Within LDA on r2SCAN+rVV10 geometries, the 180-degree domain wall lying in (010) in ferroelectric Pca21 Hf0.5Zr0.5O2 (with the tetragonal pattern reversed and the polar layers in register, which is locally Pbca, cations ordered in planes that alternate along c, at +2% biaxial strain across the polar axis) (remark: not checked against measurements) is found to have a DW energy of 0.1 mJ/m².